Calculated properties

Within DFT-HSE06, AgZnGaTe$_{3}$ [No. 8] is found to have a formation energy of -0.46 eV/atom.

La$_{5}$Ag$_{4}$ [No. 12] was studied in vdW-DF-cx (remark: doubtful: it includes the strain energy of another functional's geometry), where its formation energy equals -0.12 eV/atom.

Within rVV10, an ultrathin sheet of 1T-tantalum carbosulfide (layer number N = 1) is found to have a formation energy of -0.94 eV/atom.

Co$_{2}$P$_{2}$O$_{7}$ (cobalt(II) pyrophosphate) [No. 12] was studied in DFT-HSE06, where its formation energy equals -2.12 eV/atom.

Within r²SCAN+rVV10, NbTi$_{2}$Te$_{2}$Se$_{4}$ [No. 12] is found to have a formation energy of -1.02 eV/atom.

Bi8Te9S3 [Pm] was studied in r²SCAN+D3(BJ), where its formation energy equals -0.26 eV/atom.

Rh$_{4}$NiSi$_{2}$ [No. 166] was studied in r²SCAN+rVV10 (remark: doubtful: it includes the strain energy of another functional's geometry), where its formation energy equals -0.61 eV/atom.

TiNiSi-type TiPtGe was studied in MS-PBEl (remark: doubtful: it includes the strain energy of another functional's geometry), where its formation energy equals -0.91 eV/atom.

Within DFT-PBEsol, InGaAs2 [Pmc21] is found to have a formation energy of -0.23 eV/atom.

Within SevenNet-0 (machine-learned potential), ilmenite-type sodium manganese trichloride is found to have a formation energy of -1.46 eV/atom. In experiments on it, the formation enthalpy is -214.5 kcal/mol (298 K, solution calorimetry).

CsK2HSe2O8 [Cm] was studied in vdW-DF-cx, where its formation energy equals -1.29 eV/atom.

SrRuGa [No. 129] was studied in DFT-PBEsol, where its formation energy equals -0.25 eV/atom.